LC-ωPBE-D3(BJ)/SMD//B3LYP-D4 gives H₃O⁺-mediated hydrolysis of the Si–C bond of the SiC or SiCO model cluster Si(CH₂SiH₃)F₂-CH₂SiH₃ in water (3 extra explicit H2O, [etchant] = 1 M, direct route, no adduct) (remark: this method missed its lab check; probably too high, as the hydronium must stay beside the bond) a G(reactant complex) − G(separated reactants) at 25 °C of 37.0 kJ/mol, a Gibbs free energy of the first transition state (H transfer) relative to the separated reactants at 25 °C of 192.4 kJ/mol, a G_rel (intermediate, scissile bond intact, 25 °C, zero at separated reactants) of 190.8 kJ/mol, a Gibbs energy of the second transition state relative to the separated reactants (Si-O forms, Si-C breaks and H transfer, 25 °C) of 200.1 kJ/mol and a ΔG(separated reactants → product complex) at 25 °C of -31.1 kJ/mol. ωB97M-V/SMD//B3LYP-D4 gives the aqueous cleavage of the Si-N bond of Si(CH2SiH3)(OH)2-NHSiH3 (a cluster model of SiCN) by F⁻ (3 further explicit waters, etchant at 1 mol/L, associative path) (remark: this method missed its lab check) a G(reactant complex) − G(separated reactants) at 25 °C of 21.9 kJ/mol, a ΔG_TS1 relative to the sum of the isolated reactants (Si–F bond making, T = 25 °C) of 47.1 kJ/mol, a free energy of intermediate 1 (adduct) at 25 °C with respect to the separated reactants of 40.5 kJ/mol, a ΔG(separated reactants → TS2) at 25 °C (H transfer) of 80.5 kJ/mol, a Gibbs free energy change from the separated reactants to the second intermediate, an adduct, at 25 °C of 66.1 kJ/mol and a ΔG(separated reactants → product complex) at 25 °C of 7.0 kJ/mol. LC-ωPBE-D3(BJ)/SMD//B3LYP-D4 gives Ge–Si bond cleavage in Ge(SiH₃)(OH)₂-SiH₃ (a cluster model of SiGe) by F⁻ in aqueous solution (explicit solvation by 2 further H2O, 1 mol dm⁻³ etchant, by an associative mechanism) (remark: this method missed its lab check) a G(reactant complex) − G(separated reactants) at 25 °C of 10.2 kJ/mol, a ΔG_TS1 relative to the sum of the isolated reactants (Ge–F bond making, T = 25 °C) of 36.4 kJ/mol, a free energy of intermediate 1 (adduct) at 25 °C with respect to the separated reactants of 32.6 kJ/mol, a ΔG‡(TS2) with respect to the separated reactants for Ge–Si bond scission at 25 °C of 126.0 kJ/mol, a G_rel of intermediate 2 after bond scission and attachment of a new group to the center (25 °C, reference: separated reactants) of 119.8 kJ/mol and a Gibbs free energy of TS3 (H transfer) relative to the separated reactants at 25 °C of 121.6 kJ/mol. ωB97M-V/C-PCM//B3LYP-D4 gives aqueous Si-H hydrolysis of the SiGe model cluster SiH(GeH₃)₂-H by H2O (neat H₂O, direct path not via an adduct, 3 added explicit H₂O) (remark: this method missed its lab check) a G(reactant complex) − G(separated reactants) at 25 °C of 35.2 kJ/mol, a ΔG‡ vs. separated reactants (Si–O formation, Si–H cleavage, 4 H transfers, 25 °C) of 138.3 kJ/mol and a ΔG(separated reactants → product complex) at 25 °C of -28.3 kJ/mol. DLPNO-CCSD(T)/CBS//B3LYP-D4 plus ωB97M-V/SMD solvation predicts that F⁻-induced Si–N bond scission in Si(OH)₃-NH₂ (a cluster representing silicon nitride) in water (no further explicit waters, etchant at 1 mol/L, associative path) (remark: this method missed its lab check; with so few waters the separated reactants lie too high, so the etchant seems too reactive) has a G(reactant complex) − G(separated reactants) at 25 °C of -33.7 kJ/mol, a ΔG_TS1 relative to the sum of the isolated reactants (Si–F bond making, T = 25 °C) of 23.2 kJ/mol, a G(adduct intermediate) − G(separated reactants) at 25 °C of -26.3 kJ/mol and a ΔG(separated reactants → product complex) at 25 °C of -79.0 kJ/mol. DLPNO-CCSD(T)/CBS//B3LYP-D4 plus ωB97M-V/SMD solvation gives the rupture of the Si–N linkage of Si(NH₂)₂(OH)–NH₂ (a molecular model of silicon nitride) by HF and H₃O⁺ acting together in water (3 additional explicit water molecules, 1 M preassociated etchant, associative pathway) (remark: this method missed its lab check) a G(reactant complex) − G(separated reactants) at 25 °C of -28.9 kJ/mol, a ΔG_TS1 relative to the sum of the isolated reactants (Si–F bond making, T = 25 °C) of -17.2 kJ/mol, a G(adduct intermediate) − G(separated reactants) at 25 °C of -133.5 kJ/mol, a ΔG‡(TS2) with respect to the separated reactants for Si–N bond scission at 25 °C of -83.1 kJ/mol and a ΔG(separated reactants → product complex) at 25 °C of -188.5 kJ/mol. r2SCAN-D4/SMD//B3LYP-D4 gives the aqueous cleavage of the Ga-O bond of Ga(OH)2(H2O)-OIn(OH)2(H2O) (a cluster model of an oxide of In, Ga, Zn or Sn, such as IGZO or ITO) by HF2⁻ (3 additional explicit H₂O, etchant at 1 mol L⁻¹, path starting with binding of the new group at the metal center) (remark: this method missed its lab check; includes the metal's uptake of water; the metal may hold too few waters; forms with a further bridge, which can be much lower, were left out) a G(reactant complex) − G(separated reactants) at 25 °C of -65.8 kJ/mol, a ΔG_TS1 relative to the sum of the isolated reactants (Ga–F bond making, T = 25 °C) of -51.9 kJ/mol, a G_rel of the 1st intermediate (intact bond, new metal-bound group other than H2O, T = 25 °C, referenced to separated reactants) of -51.9 kJ/mol, a relative free energy of TS2 at 25 °C (Ga-F bond formation, separated reactants taken as zero) of -48.0 kJ/mol, a relative Gibbs energy ΔG of INT2 (bond uncleaved, incoming non-water group bound to the metal, 25 °C, separated reactants as zero) of -64.4 kJ/mol and a ΔG(separated reactants → product complex) at 25 °C of -47.0 kJ/mol. ωB97M-V/SMD//B3LYP-D4 predicts that the aqueous cleavage of the Si-Si bond of SiH2-SiH2 in the ring SiH2(SiH2)5 (a cluster model of amorphous silicon) by water (3 further explicit waters, in pure water, associative path) (remark: this method missed its lab check) has a G(reactant complex) − G(separated reactants) at 25 °C of 21.4 kJ/mol, a free energy of intermediate 1 (adduct) at 25 °C with respect to the separated reactants of 117.1 kJ/mol, a Gibbs energy change from the separated reactants to transition state 2 (Si–Si bond scission) at 25 °C of 130.2 kJ/mol, a G_rel of intermediate 2 after bond scission and attachment of a new group to the center (25 °C, reference: separated reactants) of 109.8 kJ/mol and a ΔG(separated reactants → product complex) at 25 °C of -39.4 kJ/mol. ωB97M-V/SMD//B3LYP-D4 gives Si(SiH₃)₃-H + H2O (aqueous Si–H cleavage, NH₃-assisted, Si cluster model) (explicit solvation by 3 further H2O, 1 mol dm⁻³ etchant, by an associative mechanism) (remark: this method missed its lab check) a G(reactant complex) − G(separated reactants) at 25 °C of 28.8 kJ/mol, a first transition-state free energy with respect to infinitely separated reactants (silicon–oxygen bond formation and hydrogen transfer, 25 °C) of 82.1 kJ/mol, a G(adduct intermediate) − G(separated reactants) at 25 °C of 70.4 kJ/mol, a ΔG‡ of TS2 measured from the separated reactants at 25 °C (Si–H scission and 2 H transfers) of 108.9 kJ/mol and a ΔG(separated reactants → product complex) at 25 °C of -16.1 kJ/mol. ωB97M-V/C-PCM//B3LYP-D4 predicts that the aqueous cleavage of the Si-O bond of Si(OSi(OH)3)2F-OSi(OH)3 (a cluster model of SiO2) by water (helped by H3PO4) (explicit solvation by 3 further H2O, 1 mol dm⁻³ etchant, by an associative mechanism) (remark: this method missed its lab check) has a G(reactant complex) − G(separated reactants) at 25 °C of 18.2 kJ/mol, a free energy of intermediate 1 (adduct) at 25 °C with respect to the separated reactants of 52.7 kJ/mol, a Gibbs free energy change from the separated reactants to the second intermediate, an adduct, at 25 °C of 70.0 kJ/mol, a relative Gibbs energy of intermediate 3 (adduct, 25 °C, separated reactants = 0) of 54.6 kJ/mol, a relative Gibbs energy of TS4 (Si-O bond breaking, 25 °C, separated reactants set to zero) of 59.2 kJ/mol and a ΔG(separated reactants → product complex) at 25 °C of 50.6 kJ/mol. DLPNO-CCSD(T)/CBS//B3LYP-D4 plus ωB97M-V/SMD solvation gives the aqueous cleavage of the Si-As bond of SiH2(OH)-AsH2 (a cluster model of arsenic-doped silicon) by OH⁻ (explicit solvation by 3 further H2O, 1 mol dm⁻³ etchant, by an associative mechanism) (remark: this method missed its lab check) a G(reactant complex) − G(separated reactants) at 25 °C of -15.4 kJ/mol, a first transition-state free energy with respect to infinitely separated reactants (silicon–oxygen bond formation and hydrogen transfer, 25 °C) of 45.3 kJ/mol, a free energy of intermediate 1 (adduct) at 25 °C with respect to the separated reactants of -2.3 kJ/mol, a G_rel of intermediate 2 after bond scission and attachment of a new group to the center (25 °C, reference: separated reactants) of -36.7 kJ/mol, a Gibbs free energy of TS3 (H transfer) relative to the separated reactants at 25 °C of -15.1 kJ/mol and a ΔG(separated reactants → product complex) at 25 °C of -73.8 kJ/mol. ωB97M-V/C-PCM//B3LYP-D4 predicts that the aqueous cleavage of the Si-O bond of Si(OSiH3)F2-OSiH3 (a cluster model of SiO2) by water (helped by H2SO4) (3 further explicit waters, etchant at 1 mol/L, its parts already together, associative path) (remark: this method missed its lab check) has a G(reactant complex) − G(separated reactants) at 25 °C of 30.8 kJ/mol, a ΔG_TS1 relative to the sum of the isolated reactants (Si–O bond making, T = 25 °C) of 57.5 kJ/mol, a free energy of intermediate 1 (adduct) at 25 °C with respect to the separated reactants of 53.9 kJ/mol, a ΔG(TS2, 2 H transfers) vs. separated reactants at 25 °C of 57.1 kJ/mol, a Gibbs free energy change from the separated reactants to the second intermediate, an adduct, at 25 °C of 50.8 kJ/mol and a Gibbs energy ΔG of the Si–O bond-breaking transition state TS3 at 25 °C referenced to infinitely separated reactants of 60.8 kJ/mol.